Calculated properties

Calculations on SrCaFeOsO6 [P21] with DFT-r2SCAN yield a density of 6.62 g/cm³, an energy above competing phases of 10 meV/atom and a cohesive energy of 5.60 eV/atom.
With rev-vdW-DF2, we obtain for TaNaS₃ [Cmcm] a density of 5.15 g/cm³ and a states at Fermi level of 0.051 per eV per atom.
Experimentally, In2Ca3As4 (orthorhombic) has a density of 4.69 g/cm³ (calculated from X-ray cell). Calculations on In₂Ca₃As₄ [Pnnm] with DFT-r2SCAN yield a density of 4.63 g/cm³, an energy above competing phases of -17 meV/atom and a cohesive energy of 3.54 eV/atom.
With r2SCAN+rVV10, we obtain for Zn₅Pt₂Ir [Pnma] a density of 13.68 g/cm³, a cohesive energy of 3.93 eV/atom and a states at Fermi level of 0.342 per eV per atom.
Calculations on CaNiO3 [Pnma] with r2SCAN+U yield a density of 4.43 g/cm³ and an energy above competing phases of 12 meV/atom.
Calculations on HgCr(BF4)2 [P-1] with r2SCAN+rVV10 yield a density of 4.13 g/cm³, an energy above competing phases of 55 meV/atom and a cohesive energy of 4.69 eV/atom.
Calculations on ThTaN3 [Pnma] with DFT-PBE yield a density of 11.42 g/cm³ and a cohesive energy of 7.50 eV/atom.
Calculations on MoLa₂O₆ [C2/m] with DFT-r2SCAN yield a density of 6.02 g/cm³, an energy above competing phases of 51 meV/atom and a cohesive energy of 6.52 eV/atom.